{"formula": "regular As-As bond with an added O atom near the Al2O3/As-terminated In0.5Ga0.5As(001) interface", "case": "1.2 Å into the In0.5Ga0.5As from interface 1, the upper As-terminated (001) face of In0.5Ga0.5As against Al2O3", "xc": "r2SCAN", "remark": "one site in one model; one charge is only metastable; the passivant doesn't stay bonded at the defect; the defect moves or rebonds away from this site; includes a wider rearrangement of the stack; the same calculation in HSE06 missed its lab check", "transition level above valence band of In0.5Ga0.5As (0/-2) [eV]": -0.09}